Computed values

At the r²SCAN+rVV10 level, KBaInSb2 (space group C2/m) shows a shortest In–Sb bond length of 2.86 angstrom, a shortest K–Sb bond length of 3.40 angstrom and a shortest Ba–Sb bond length of 3.41 angstrom.